First-principles data

When Al1 Cu1 Pt1 in Imma, No. 74 is calculated with r²SCAN, the length of lattice vector a is 4.707 Å, the b is 5.204 Å, the c-axis lattice parameter is 6.562 Å, the density is 11.80 g/cc, the mean NN distance is 2.491 Å and the shortest center-to-vertex distance in the Pt coordination polyhedron is 2.718 Å.
When O2 S2 Sr2 Zr1 in I4/mmm, No. 139 is calculated with SevenNet-0 (machine-learned potential), the C44 is 31.40 GPa, the ν_VRH is 0.279, the longitudinal wave speed c_L in a polycrystal is 5.912 km/s, the S-wave velocity of the polycrystalline material is 3.275 km/s and the Debye temperature derived from elastic moduli is 403.1 K.
When In1 Sr1 in Cmcm, No. 63 is calculated with HSE06, the longitudinal wave speed c_L in a polycrystal is 3.344 km/s, the S-wave velocity of the polycrystalline material is 2.007 km/s and the Debye temperature derived from elastic moduli is 201.0 K.
When Cd2 N4 Nb1 W1 in P-6m2, No. 187 (at a pressure of 10 GPa) is calculated with LDA, the atomic volume is 10.8 Å³/atom.
We ran LDA on titanium(II) selenide (TiSe) in P-6m2, No. 187 and found that its E_form is -1.30 eV per atom. In the lab, TiSe (phase not stated) shows a formation enthalpy of -222 kJ/mol (298.15 K, provisional value, uncertainty 42 kJ/mol, phase homogeneity range uncertain, calorimetry).
We ran MACE-MPA-0 (machine-learned potential) on Ti8CoPd3 in P4/mmm (+1% biaxial strain in the (110) plane) and found that its E_strain is 1.719 meV per atom and its average in-plane stress (σ_xx + σ_yy)/2 (tensile > 0) is 1.718 GPa.
When Ge1 Ir1 Ti1 in P-6m2, No. 187 is calculated with HSE06, the incompressibility is 220 GPa.
We ran PBEsol on Cu2FeAl in Fm-3m (remark: not the ground state) and found that its E_form is -0.03 eV per atom.
When gamma-trigermanium tetranitride in Fd-3m, No. 227 is calculated with r²SCAN (remark: doubtful), the hole effective mass (harmonic mean over directions) is 0.918 mₑ.
We ran r²SCAN on Ag2ZnSnS4 in I-42m and found that its median of the energy distribution of optical transitions is 5.409 eV.
We ran PBEsol on F5 Mg1 Sb1 in P-1, No. 2 (lattice fixed to that of MgAuF5) (remark: doubtful) and found that its theoretical VBM–CBM gap is 1.90 eV.
We ran LDA on Ti3MoRu3Co in P4mm (remark: doubtful) and found that its E_MAE (easy axis > 0) is -0.002 meV per atom, its uniaxial magnetocrystalline anisotropy constant K_u (positive for easy axis) is -0.022 MJ/m³ and its orbital magnetic moment of the most magnetic element is 0.034 Bohr magnetons.